Simulation summary

Task: estimate the M06-SX result for CaAl2C2 (No. 164) (under 8 GPa).
Answer: calculated band-gap energy 1.8 eV

Task: estimate the HSE06 result for Sr2Ga2O5 (No. 12) (in the unit cell of Sr2In2O5).
Answer: calculated band-gap energy 2.7 eV

Task: estimate the PBEsol result for BaLaZnNbO6 (P1).
Answer: calculated band-gap energy 3.2 eV

Task: estimate the HISS result for Mg2La2Pd (I4/mmm) (on the lattice of Mg2Sc2Pd).
Answer: calculated band-gap energy 0.0 eV

Task: estimate the HISS result for TaVIr2O8 (No. 71) ((001) plane strained biaxially by +1%).
Answer: calculated band-gap energy 0.0 eV

Task: estimate the r2SCAN result for NaNbO3 (No. 99).
Answer: calculated band-gap energy 2.2 eV
Experimentally, NaNbO3 (Pbcm) has a band gap of 3.4 eV (approximate typical value).

Task: estimate the rVV10 result for Sn2Si3Se6 (C2).
Answer: calculated band-gap energy 0.0 eV

Q: What does HSE06 give for Ba2SrIn (P4mm)?
A: The calculated band-gap energy is 0.0 eV.